Calculated properties

At the SevenNet-l3i5+D3(BJ) (machine-learned potential) level, Ge2Sn3SiN8 (space group Pm) shows a bulk modulus of 110 GPa.
According to PBE, the Hf3C2N (001) surface (space group Immm, no. 71) (9.7 Å slab) (remark: doubtful: it includes the strain energy of another functional's geometry) has a surface energy of 4.13 J/m2.